DFT results

Mg1 Pd1 Sn2 Sr1 [I-4m2, no. 119] by DFT (r2SCAN) => Re ε_r at 633 nm wavelength 2.1, imaginary part of the dielectric function at 633 nm 14
Au3 Sn1 Y2 [Pmm2, no. 25] by DFT (r2SCAN) => interband contribution to ε_2 at 3 eV 10, interband contribution to ε_2 at 5 eV 7.2
MnAuSb2 [Pm] by DFT (r2SCAN) => mean Bader charge on manganese atoms 0.75 e, mean Bader charge on gold atoms -0.68 e, mean Bader charge on antimony atoms -0.03 e
ordered CsBr0.2Cl0.8 [I4/m, no. 87] by r2SCAN+rVV10 => distance to the convex hull 42 meV atom⁻¹, atomization energy per atom 3.30 eV/atom, ρ 3.45 g/cc
Ag2 Al1 Sr2 [C2/m, no. 12] by DFT (r2SCAN) => width of the hyperbolic frequency range 0.00 eV, interband ε_2 averaged over 800–2500 nm 38
Br1 I2 Tl3 [Immm, no. 71] by hybrid DFT (HSE06) => theoretical min. direct gap 2.58 eV, theoretical E_g (with SOC) 2.25 eV, theoretical minimum direct band gap with spin-orbit coupling 2.25 eV
Sr2PuO5 [C2/c] by DFT (r2SCAN) => minimum Pu–O interatomic distance 1.94 Å, minimum Sr–O interatomic distance 2.45 Å
Al7 Co2 Fe2 [C2/m, no. 12] by DFT (r2SCAN) => mean Bader charge on iron atoms -2.97 e, mean Bader charge on cobalt atoms -2.37 e, mean Bader charge on aluminum atoms 1.53 e
Mg2 Ni3 Si5 [Cmc2_1, no. 36] by DFT (r2SCAN) => CIELAB lightness 77, a* coordinate in CIELAB color space 1, CIE 1976 b* coordinate -3, CIELAB chroma C* 3
Mn2 Se4 Tl2 V1 [C2/m, no. 12] by DFT (r2SCAN) => energy separation to the next valence band of the same spin 0.07 eV
Cl6 H4 N1 Os1 [P-1, no. 2], Mössbauer signal from 189Os nuclei by r2SCAN+rVV10 => average isomer shift relative to a ¹⁸⁹Ir source 0.14 mm/s
O3 Pd1 Sr2 [Immm, no. 71] by r2SCAN shifted to the HSE06 gap => index of refraction along a at a wavelength of 589 nm 2.08, n_b(589 nm) 2.30, RI at 589 nm (along c) 2.31